Simulation summary

| Compound | Symmetry | Method | CBM effective mass [mₑ] |
|---|---|---|---|
| tetragonal KSbF6 | No. 132 | WC | 1.14 |